Calculated properties

Formula	Symmetry	Theory	Conduction-band effective mass [m0]
rhombohedral In6P5As	#146	PBE	0.03
2H-copper scandium oxide	#194	PBEsol	1.02